Computed values

hybrid DFT (HSE06) run on AgZn2GaSe4 (I-42m, No. 121) finished: HSE06 Fermi surface complexity factor for electrons = 0.9, minimum eigenvalue of the electron effective mass tensor at the HSE06 level = 0.13 m0, largest principal electron effective mass (HSE06) = 0.13 m0, minimum same-k energy spacing from the lowest conduction band to the next near the conduction band minimum in HSE06 = 1.72 eV, assured electron Fermi-surface complexity factor Nv*K* at the HSE06 level = 0.9, assured HSE06 electron DOS effective mass = 0.13 m0
hybrid DFT (HSE06) run on chalcopyrite zinc tin phosphide (I-42d, No. 122) finished: HSE06 Fermi surface complexity factor for electrons = 0.9, minimum eigenvalue of the electron effective mass tensor at the HSE06 level = 0.12 m0, largest principal electron effective mass (HSE06) = 0.12 m0, minimum same-k energy spacing from the lowest conduction band to the next near the conduction band minimum in HSE06 = 0.25 eV, assured electron Fermi-surface complexity factor Nv*K* at the HSE06 level = 0.9, assured HSE06 electron DOS effective mass = 0.11 m0
hybrid DFT (HSE06) run on Zn2BeO3 (Cmc21) finished: HSE06 Fermi surface complexity factor for electrons = 1, minimum eigenvalue of the electron effective mass tensor at the HSE06 level = 0.34 m0, largest principal electron effective mass (HSE06) = 0.36 m0, assured electron Fermi-surface complexity factor Nv*K* at the HSE06 level = 1, assured HSE06 electron DOS effective mass = 0.34 m0, min[E_CB2(k) − E_CB1(k)] for k near the CBM (HSE06, up to 5 eV) = 4.16 eV
hybrid DFT (HSE06) run on Tl2HgSnS4 (I-42m, No. 121) finished: HSE06 Fermi surface complexity factor for electrons = 1.1, minimum eigenvalue of the electron effective mass tensor at the HSE06 level = 0.35 m0, largest principal electron effective mass (HSE06) = 0.71 m0, minimum same-k energy spacing from the lowest conduction band to the next near the conduction band minimum in HSE06 = 1.53 eV, assured electron Fermi-surface complexity factor Nv*K* at the HSE06 level = 1.1, assured HSE06 electron DOS effective mass = 0.55 m0
hybrid DFT (HSE06) run on AgHg2AlS4 (I-42m) finished: HSE06 Fermi surface complexity factor for electrons = 0.9, minimum eigenvalue of the electron effective mass tensor at the HSE06 level = 0.17 m0, largest principal electron effective mass (HSE06) = 0.18 m0, minimum same-k energy spacing from the lowest conduction band to the next near the conduction band minimum in HSE06 = 2.75 eV, assured electron Fermi-surface complexity factor Nv*K* at the HSE06 level = 0.9, assured HSE06 electron DOS effective mass = 0.17 m0
hybrid DFT (HSE06) run on tetradymite-type Bi2Te2Se finished: HSE06 Fermi surface complexity factor for electrons = 3.3, minimum eigenvalue of the electron effective mass tensor at the HSE06 level = 0.16 m0, largest principal electron effective mass (HSE06) = 1.26 m0, minimum same-k energy spacing from the lowest conduction band to the next near the conduction band minimum in HSE06 = 0.73 eV, assured electron Fermi-surface complexity factor Nv*K* at the HSE06 level = 3.3, assured HSE06 electron DOS effective mass = 0.49 m0
hybrid DFT (HSE06) run on Ag2InBS4 (I-4) finished: HSE06 Fermi surface complexity factor for electrons = 0.9, minimum eigenvalue of the electron effective mass tensor at the HSE06 level = 0.22 m0, largest principal electron effective mass (HSE06) = 0.23 m0, minimum same-k energy spacing from the lowest conduction band to the next near the conduction band minimum in HSE06 = 1.26 eV, assured electron Fermi-surface complexity factor Nv*K* at the HSE06 level = 0.9, assured HSE06 electron DOS effective mass = 0.22 m0
hybrid DFT (HSE06) run on CuAl3Sb2Se2 (P-4m2, No. 115) finished: HSE06 Fermi surface complexity factor for electrons = 0.9, minimum eigenvalue of the electron effective mass tensor at the HSE06 level = 0.17 m0, largest principal electron effective mass (HSE06) = 0.19 m0, minimum same-k energy spacing from the lowest conduction band to the next near the conduction band minimum in HSE06 = 0.51 eV, assured electron Fermi-surface complexity factor Nv*K* at the HSE06 level = 0.9, assured HSE06 electron DOS effective mass = 0.16 m0